DFT results

When the etch step (*N)SiF3 + HF(g) → *NH + SiF4(g) (HF breaking the last Si-N back bond; once the site has reacted with 2 HF) on β-Si3N4(0001) with a mixed termination of 6.0 NH and 6.0 F per nm² (1.50 nm² cell) is calculated with r2SCAN+rVV10 (remark: not checked against measurements), the E_ads of the reactant (negative if bound) is -0.37 eV, the reaction energy ΔEr (free reactants → free products) is -0.77 eV, the energy change on forming the adsorbed products from the separated reactants is -1.05 eV and the desorption energy of the gas-phase product is 0.28 eV.

When a freestanding (001)-oriented tetragonal HfO2 (P42/nmc) thin film with a thickness of 8 cation layers (indexed on a 3.6 × 3.6 × 5.2 Å cell, with 2 × (O replaced by 2 F) on each face per 25 Å² cell) is calculated with r2SCAN on r2SCAN+rVV10 geometries (remark: not checked against measurements; it may have no barrier to the lower form; only metastable), the surface energy σ (mean of both faces, relative to the crystal and free HF and H2O at 0 K) is -1.0 J/m², the formation energy relative to bulk monoclinic P21/c and gas-phase HF and H2O at 0 K is -44.6 meV per cation and the reaction energy relative to the bare film per O replaced by 2 F, consuming HF and releasing H2O (negative if favorable) is -1.948 eV.

When the Pt impurity on the (100) surface of Cu in Fm-3m (unreconstructed, with the step along [011], on the vicinal (9 -1 1) surface with terraces 11.4 Å wide, one Pt per 7.6 Å of step, with Pt in place of a step-edge Cu atom) is calculated with GGA-PBEsol (remark: converged only to about 0.04 eV), the ΔΦ relative to the clean surface is 0.16 eV.

When the ligand transfer F* + HCl → Cl* + HF, which hands Cl to a top Hf atom (originally bonded to 6 F) on (-111) surface of HfF4 (1.78 nm² cell) is calculated with ωB97M-V//r2SCAN+rVV10 (remark: r2SCAN+rVV10 missed its lab check on barriers; the barrier may be largely the molecule's release from another site), the intrinsic barrier from the adsorbed state is 0.52 eV, the transition-state energy vs. reactants at infinite separation is 0.05 eV and the energy barrier of the back reaction from the adsorbed products is 0.19 eV.

We ran RPBE on diffusion of the pair of substitutional Pd and a vacancy on Ni sites along the Σ5 (310)[001] symmetric tilt grain boundary in CsCl-type NiAl (remark: not checked against measurements) and found that its defect segregation energy with respect to bulk NiAl (negative = bound) is -0.69 eV.

We ran r2SCAN+rVV10 on CH4 adsorption on the pristine WC(0001) slab with W termination (coverage 1.14 per nm², intact) and found that its net Bader charge of the adsorbate is -0.03 e and its ΔΦ_ads is -0.24 eV.

We ran optB88-vdW//rev-vdW-DF2 on the reaction Ru(CH2CHCHCH2)(PhEt)* → Ru(cyclo[C(CH2CH2)CHCHCHCHCH])(CH2CHCHCH2)* + H* on Ru(10-15) precovered with 5.9 CO per nm² (1.69 nm² cell, PhEt: ethylbenzene) (remark: the same calculation in rev-vdW-DF2 missed its lab check on clean surfaces' barriers; any barrier to entering the layer is left out) and found that its transition-state energy relative to the gas-phase reactant is -2.72 eV.

When a defect pair of a missing gallium atom and tellurium incorporated on the phosphorus sublattice (V_Ga–Te_P) in zinc blende GaP (charge +1, spin 3/2, about C3v symmetry, nucleus: P with 4 Ga at 2.36 to 2.37 Å, 3.79 Å from the atom with the most spin, mean of 3 alike) is calculated with DD-PBE0 on HSE06 geometries (remark: the ground state is unsure), the spin density integrated over the atom's Voronoi cell is 0.050 electrons.

We ran PBEsol on rescaled r2SCAN geometries on an unsupported nanowire of diameter 0.47 nm with its axis along [100], made of intermetallic Ru2Al3 in I4/mmm (4 atoms per repeat, as Al2Ru2) (remark: this method missed its lab check on elements' work functions) and found that its Φ is 3.89 eV.

When Zn impurity in NbSi2 (niobium silicide) in P6222 (rich limits set by the pure elements or spontaneous vacancies, ignoring other compounds) is calculated with RPBE on r2SCAN geometries (remark: the same calculation in r2SCAN missed its lab check), the equilibrium activation energy for diffusion by the Si vacancy mechanism, relative to its most stable site (Nb-rich limit) is 2.26 eV and the equilibrium activation energy Q for diffusion via Si vacancies in the Si-rich limit, measured from its lowest-energy site is 3.05 eV.

When zinc blende GaN with Be on 16.7% of the cation sites and Ti on 16.7% of the cation sites (stress-free, one quasi-random Ga32Be8Ti8N48 cell) is calculated with r2SCAN+rVV10, the mean Bader charge on Ga atoms is 1.64 e, the mean Bader charge on Ti atoms is 2.02 e, the mean Bader charge on Be atoms is 1.73 e and the mean Bader charge on N atoms is -1.72 e.

We ran r²SCAN on an O atom (bonded to 1 In and 2 Zn; 3.43 Å from the defect) at an O vacancy holding one H (charge +1; as H on metal; the missing O was bonded to 2 In and 1 Ga; nearest metals In at 2.0 Å, Ga at 2.0 Å, In at 2.1 Å, Ga at 3.2 Å and Zn at 3.6 Å) in amorphous In-Ga-Zn oxide (In:Ga:Zn = 2:1:2) (remark: not checked against measurements; a learned potential made the glass; includes a lasting rearrangement of the glass; without the cell's charged background, about 0.2 eV higher per unit of positive charge; with the core hole its sign may differ) and found that its initial-state O 1s core-level binding energy shift relative to the O average in the defect-free film is -0.81 eV and its initial-state O 1s core-level shift (CLS) from the same atom's binding energy in the pristine structure is -0.03 eV.

When an added Hf atom (bonded to 6 O at 1.95 to 2.24 Å; 2.9 Å into the amorphous InGaZnO4 from the interface) at Hf on Ga's site with added H (charge +2; 2.3 Å into the amorphous InGaZnO4 from the interface) in a stack of amorphous HfO2 on amorphous InGaZnO4 is calculated with HSE06 ΔSCF (remark: atoms' shifts narrowly missed their lab check; one small model of the interface; includes a wider rearrangement of the stack; the band offset between the layers probably has the wrong sign), the ΔEB(Hf 4f) relative to HfF4(g) (solid from E_VBM of a-InGaZnO4, gas from E_vac) is -11.28 eV.

We ran rev-vdW-DF2//r2SCAN+rVV10 on the reaction Hf(C2H5)3* + F* → Hf vacancy + HfF(C2H5)3(g) at a top Hf atom (originally bonded to 6 F) on amorphous HfOF2 model (1.39 nm² cell) (remark: not checked against measurements; one site of one small amorphous model) and found that its etch product desorption energy is 2.16 eV.

We ran r2SCAN ΔSCF on a random atom in a-In–Ga–Zn–O with cation ratio In:Ga:Zn = 5:1:6 (defect-free) (remark: not checked against measurements; a learned potential made the glass) and found that its ΔEB(O 1s) relative to the O average in the defect-free film (mean of 56 sites) is -0.03 eV, its minimum ΔEB(O 1s) over 56 sites, referenced to the mean for O in the defect-free film is -0.73 eV, its O 1s chemical shift with respect to the average O 1s binding energy in the defect-free film, highest of 56 sites is 0.93 eV, its O 1s XPS BE shift variability between sites (1 SD, n = 56) is 0.30 eV, its average O 1s BE shift for the 3 sites with 2 In and 1 Zn nearest neighbors (vs. the O mean in the defect-free film) is -0.39 eV and its average O 1s BE shift for the 11 sites with 2 In and 2 Zn nearest neighbors (vs. the O mean in the defect-free film) is -0.03 eV.

We ran r²SCAN on a Ge dangling bond (backed by two Si and one Ge) near the interface of SiO2 on relaxed Si0.25Ge0.75(001) (0.9 Å into the Si0.25Ge0.75 from interface 1, total charge 0, reaction: Ge-H → bare Ge + H on a nearby anion) (remark: one path at one site in one model; only H's modes are counted; the same calculation in HSE06 missed its lab check) and found that its zero-point energy contribution to the forward reaction barrier for hydrogen (¹H) is -0.073 eV, its ΔZPE of the forward barrier for D is -0.051 eV, its ΔZPE‡_rev (H) is -0.154 eV, its ZPE correction to the reverse activation energy (D) is -0.109 eV, its zero-point vibrational energy (ZPVE) correction to the energy of reaction, with H is 0.082 eV and its difference in zero-point energy between products and reactants, with deuterium is 0.058 eV.

We ran r2SCAN with semicore states on an O atom (bonded to 4 In at 2.09 to 2.39 Å) (the lower in coupling of 2 such) in non-crystalline In-Zn oxide of metal composition In:Zn = 5:1 (defect-free, quenched sample 3) (remark: such values missed their lab check; a learned potential made the glass) and found that its NQCC C_Q for ¹⁷O is -2.09 MHz.

When a 4-atom Mg cluster on α-cristobalite SiO2(101) with 2.4 OSiMe3 and 2.4 OH per nm² (lowest form found, unreacted with the surface) is calculated with r2SCAN+rVV10 (remark: this method missed its lab check; an atom lies within the surface; includes the cost of raising sunken adatoms to the surface), the energy released per atom when isolated adatoms aggregate into the cluster (positive if exothermic) is 0.35 eV.

When AlN (wurtzite), Ca content 16.7% and Zr content 16.7% of cation sites ((0001) film at +3% biaxial strain, one quasi-random Al32Ca8Zr8N48 cell, uniform polarization reversal through the layered hexagonal structure) is calculated with r²SCAN (remark: the same calculation in r2SCAN+rVV10 missed its lab check; real films switch at far lower fields), the intrinsic Ec from the steepest slope of the path (forward) is 18.0 MV/cm and the intrinsic coercive field for backward switching, from the steepest slope of the energy path is 17.7 MV/cm.

When lithium incorporated on the molybdenum sublattice (Li_Mo) in 2H-MoTe2 in P63/mmc is calculated with r2SCAN+rVV10 (remark: this charge state isn't settled), the Bader charge of the Li atom in charge state +1 is 0.86 e, the Bader charge of the Li atom in charge state -1 is 0.86 e and the Bader charge of the Li atom in charge state -2 is 0.86 e.

When NH3* → NH2* + H* on Rh(211) precovered with 1.7 hfac nm⁻² (1.78 nm² cell, hfac: hexafluoroacetylacetonate) is calculated with harmonic transition-state theory on RPBE//rev-vdW-DF2 (remark: the layer has a lower arrangement that the search missed; the search may have missed a lower arrangement of the layer), the log10 of the forward rate coefficient in s⁻¹ at 200 °C is 1.5, the log10 of the forward rate coefficient in s⁻¹ at 300 °C is 3.5, the log10 of the forward rate coefficient in s⁻¹ at 400 °C is 4.9 and the log10 of the reverse reaction rate per site in s⁻¹ at unit coverages and 300 °C is 2.6.

We ran HSE on a defect pair of yttrium incorporated on the aluminum sublattice and yttrium incorporated on the aluminum sublattice (Y_Al–Y_Al) in α-Al2O3 (in its lowest form at each charge) (remark: the supercell may bias an open shell's anisotropy; not checked against measurements) and found that its (+1/0) charge transition level above the VBM at -1.5% hydrostatic volume change is 0.604 eV, its (+1/0) charge transition level above the VBM at +1.5% hydrostatic volume change is 0.593 eV, its CTL (+1/0) referenced to the valence band edge, -2% in-plane biaxial strain on (001) is 0.574 eV, its CTL (+1/0) referenced to the valence band edge, +2% in-plane biaxial strain on (001) is 0.440 eV, its (+1/0) charge transition level above the VBM at -1% strain under uniaxial stress along [100], most favorable defect orientation is 0.604 eV and its (+1/0) charge transition level above the VBM at +1% strain under uniaxial stress along [100], most favorable defect orientation is 0.586 eV.

When an O atom (bonded to 2 In and 2 Ga; 2.99 Å from the defect) at interstitial H (charge -1; as H on metal; nearest metals In at 1.8 Å, Zn at 2.5 Å, Ga at 2.9 Å, In at 3.1 Å and Ga at 3.1 Å) in a-InGaZnO4 model prepared by cooling at 3 K/ps is calculated with r²SCAN (remark: not checked against measurements; a learned potential made the glass; usually not the lowest form at this charge; includes a lasting rearrangement of the glass; without the cell's charged background, about 0.2 eV higher per unit of positive charge; with the core hole its sign may differ), the initial-state O 1s core-level binding energy shift relative to the O average in the defect-free film is 0.38 eV and the initial-state O 1s core-level shift (CLS) from the same atom's binding energy in the pristine structure is -0.34 eV.

When a defect pair of silicon on the carbon site and fluorine incorporated on the carbon sublattice (Si_C–F_C) in 4H-SiC (4H polytype, charge +1, on the C site with 4 Si at 1.89 Å) is calculated with r²SCAN (remark: such values missed their lab check; the frozen core may make Si's shifts 10 to 20% too large), the Si 2p XPS binding energy shift from the pristine host (initial-state approximation, one atom 1.5 Å away from the defect center) is -2.06 eV, the Si 2p XPS binding energy shift from the pristine host (initial-state approximation, one atom 1.9 Å away from the defect center) is -0.22 eV, the initial-state Si 2p BE shift vs. the perfect crystal (avg. of 2 atoms, 2.4 Å from defect center) is 1.50 eV, the initial-state Si 2p BE shift vs. the perfect crystal (avg. of 2 atoms, 2.5 Å from defect center) is -0.15 eV, the Si 2p XPS binding energy shift from the pristine host (initial-state approximation, one atom 2.9 Å away from the defect center) is 0.51 eV and the Si 2p XPS binding energy shift from the pristine host (initial-state approximation, one atom 3.3 Å away from the defect center) is 0.40 eV.